At the r2SCAN level, Ti₅Si₂C₃ MAX phase shows a density of 4.46 g/cm³, an energy above competing phases of 13 meV/atom, a cohesive energy of 6.46 eV/atom and a states at Fermi level of 0.28 per eV per atom.
At the vdW-DF-cx level, LiPb₂NbO₅ (I4mm) shows a density of 6.90 g/cm³.
According to HSE06, NaMnTe₂ (Pc) has a calculated band gap of 0.00 eV.
At the r²SCAN+rVV10 level, Si2B15O13S9 (P-1) shows a density of 2.31 g/cm³, an energy above competing phases of 38 meV/atom and a cohesive energy of 5.98 eV/atom.